formula; symmetry; theory; remark; result
AlNiCoSc; #216; r2SCAN; the magnetic order is undecided; magnetic moment 0.00 μB per atom
P2S8; #15; r2SCAN+D4; -; volume 24.2 Å³ per atom